When the point defect Mo_Lu in M'-LuTaO4 (space group P2/c, no. 13) (substituted fraction x = 1/4) is calculated with hybrid DFT (HSE06) (remark: doubtful: it includes the strain energy of another functional's geometry), the substitution energy is 5.72 eV.
When the point defect Mn_In in orthorhombic InGeI3 (space group Cmcm, no. 63) (substituted fraction x = 1/6) is calculated with DFT (r2SCAN) (remark: doubtful: the moment doesn't fit the electron count, so bands are partly filled on this k-mesh), the net spin magnetization integrated over the cell is 5 μ_B and the maximum atom-resolved spin moment is 4.545 μ_B.
We ran DFT (r2SCAN) on the (110) facet of tetragonal Ag4Sn (space group I4/m, no. 87) (t_film = 4.6 Å) and found that its average nearest-neighbour interatomic distance is 2.845 Å, its height difference between the highest and lowest nuclei in the film is 3.272 Å and its minimum distance between any two atoms is 2.842 Å.
We ran HISS on tetragonal Y8Cu3Au3Zn2 (space group I4/mmm, no. 139) (remark: doubtful: it includes the strain energy of another functional's geometry) and found that its ΔH_mix relative to Y4Au3Zn (P4/mmm) and Y4Cu3Zn (P4/mmm) is -10.60 meV atom⁻¹.
When cubic BaSrTiSnO6 (space group F-43m, no. 216) is calculated with hybrid DFT (HSE06) (remark: doubtful: it includes the strain energy of another functional's geometry), the ΔH_mix relative to Ba2TiSnO6 (Fm-3m) and Sr2TiSnO6 (Fm-3m) is 4.838 meV atom⁻¹.
We ran SOGGA11 on the point defect Fe_Pt (q = 0) in cubic Fe4RhPt (space group F-43m, no. 216) (24-site supercell) and found that its density of states within about 0.4 eV of the Fermi energy is 1.296 states/eV per atom, its spin polarization around the Fermi energy is 13.14 %, its net spin magnetization integrated over the cell is 41.71 μ_B and its maximum atom-resolved spin moment is 2.993 μ_B.
When Hf3N (space group P6322) is calculated with PET-MAD-S 1.6 (machine-learned potential) (remark: without LO-TO splitting), the maximum zone-center phonon frequency (no LO-TO splitting) is 505 cm⁻¹.
When the point defect Va_C (q = 0) in tetragonal Sc2Mn2CSi2 (space group I4/mmm, no. 139) (35-site supercell) is calculated with hybrid DFT (HSE06), the density of states within about 0.4 eV of the Fermi energy is 0.370 states/eV per atom, the spin polarization around the Fermi energy is 11.13 %, the net spin magnetization integrated over the cell is 37.99 μ_B and the maximum atom-resolved spin moment is 3.188 μ_B.
We ran hybrid DFT (HSE06) on the (11-20) facet of trigonal NaLiBe2P2 (space group P-3m1, no. 164) (t_film = 5.5 Å) and found that its EA is 3.07 eV.
We ran DFT (r2SCAN) on the point defect Ta_Mo in trigonal TiNbMo (space group P3m1, no. 156) (substituted fraction x = 1/9) and found that its lattice parameter a is 4.516 Å, its cell parameter along the c axis is 2.852 Å, its average of the 8 shortest interatomic distances from the doping site is 2.818 Å and its atomic volume change ΔΩ/Ω0 is 0.636 %.
We ran r2SCAN+SOC on orthorhombic GaAl2As3 (space group Pmn21, no. 31) (remark: doubtful) and found that its CBM effective mass is 0.33 mₑ.
We ran DFT (PBEsol) on the (100) facet of tetragonal HoCo2Si2 (space group I4/mmm, no. 139) (t_film = 5.7 Å) and found that its total magnetic moment per atom is 0.75 μB per atom.
We ran DFT (r2SCAN) on Rb substituting for K in K2Na2ThO4 (space group C2/m) (1 in 6) and found that its lattice parameter a is 12.72 Å, its length of lattice vector b is 3.732 Å, its cell parameter along the c axis is 8.941 Å, its average of the 5 shortest interatomic distances from the doping site is 2.877 Å and its atomic volume change ΔΩ/Ω0 is 0.920 %.
We ran HSE06@PBE on Cd6S5Se (space group Cm) and found that its calculated width of the largest electronic gap close to EF is 1.833 eV and its calculated HOMO-LUMO energy gap ΔEHL is 1.833 eV.
We ran hybrid DFT (HSE06) on the (11-20) surface of MgLa2SnO6 (space group R-3) (5.7 Å film) and found that its E_surf is 1.02 J/m2.
We ran DFT (r2SCAN) on Al substituting for Sn (site 2 of 3) in CaNb6Sn6 (space group P6/mmm) (1 in 18) and found that its density of states within about 0.4 eV of the Fermi energy is 0.500 states/eV per atom.
We ran DFT (r2SCAN) on triclinic Ir3Co4 (space group P-1, no. 2) and found that its calculated bandgap energy is 0.00 eV.
We ran DFT (PBEsol) on AgAu11Zn6Ga12 (space group P31m) and found that its density of states within about 0.4 eV of the Fermi energy is 0.356 states/eV per atom.
We ran DFT (r2SCAN) on the (111) facet of cubic Co3Ni (space group Pm-3m, no. 221) (t_film = 6.0 Å) (remark: doubtful) and found that its density of states within about 0.2 eV of the Fermi energy is 0.897 states/eV per atom and its spin polarization around the Fermi energy is -84.15 %.
We ran hybrid DFT (HSE06) on the (100) facet of tetragonal Sc4SiTe3 (space group I4/mmm, no. 139) (t_film = 8.5 Å) and found that its density of states within about 0.2 eV of the Fermi energy is 0.395 states/eV per atom.
When a neutral O vacancy (site 3 of 4) in UPb2TeO8 (space group P21/c) (24-atom cell, from the pure elements) is calculated with hybrid DFT (HSE06) (remark: doubtful: it includes the strain energy of another functional's geometry), the defect formation enthalpy ΔHf is 3.45 eV.
We ran DFT (r2SCAN) on cubic Ti4Cu2O (space group Fd-3m, no. 227) and found that its density of states within about 0.4 eV of the Fermi energy is 0.625 states/eV per atom, its spin polarization around the Fermi energy is -21.10 % and its maximum atom-resolved spin moment is 0.419 μ_B.
We ran DFT (r2SCAN) on the point defect H_i (q = 0) in cubic LaTa4O12 (space group Im-3m, no. 229) (34-site supercell) and found that its greatest distance moved by any host atom is 0.123 Å.
We ran MGGAC on the (10-10) facet of hexagonal Ti3Al (space group P63/mmc, no. 194) (t_film = 14.8 Å) and found that its electron work function is 3.51 eV.
We ran hybrid DFT (HSE06) on the point defect Ge_Si (next to 2 Ag and 1 Si) in monoclinic Y3Ag2Si4 (space group C2/m, no. 12) (substituted fraction x = 1/12) and found that its density of states within about 0.4 eV of the Fermi energy is 0.282 states/eV per atom.
When the point defect Ag_Fe in CsCl-type FeSi (3.7% Ag doping) is calculated with DFT (r2SCAN), the lattice parameter a is 2.745 Å, the average of the 8 shortest interatomic distances from the doping site is 2.486 Å and the atomic volume change ΔΩ/Ω0 is 1.964 %.
When tetragonal Pd2CuIn (space group I4/mmm, no. 139) is calculated with DFT (PBEsol), the density of states within about 0.4 eV of the Fermi energy is 0.275 states/eV per atom.
When the (100) facet of tetragonal CaZrP (space group P4/nmm, no. 129) (t_film = 10.3 Å) is calculated with hybrid DFT (HSE06), the electron work function is 3.46 eV.
When a neutral Ba interstitial in KBaSb (space group P31m) (27-atom cell) is calculated with DFT (r2SCAN), the greatest distance moved by any host atom is 1.969 Å.
When the point defect Zn_Li (site 2 of 2) in monoclinic Li3AlGa2O6 (space group C2/m, no. 12) (substituted fraction x = 1/12) is calculated with DFT (r2SCAN), the lattice parameter a is 5.022 Å, the length of lattice vector b is 8.697 Å, the cell parameter along the c axis is 5.105 Å, the average of the 6 shortest interatomic distances from the doping site is 2.156 Å and the atomic volume change ΔΩ/Ω0 is 2.776 %.
We ran PET-OMat-S (machine-learned potential) on orthorhombic Ti3Ir2NiIn2Al (space group Amm2, no. 38) (remark: without LO-TO splitting) and found that its maximum zone-center phonon frequency (no LO-TO splitting) is 358 cm⁻¹.
We ran HSEsol on the (100) surface of SrCoNiP2 (space group I-4m2) (7.6 Å film) and found that its density of states within about 0.2 eV of the Fermi energy is 0.248 states/eV per atom, its spin polarization around the Fermi energy is 35.24 % and its maximum atom-resolved spin moment is 1.387 μ_B.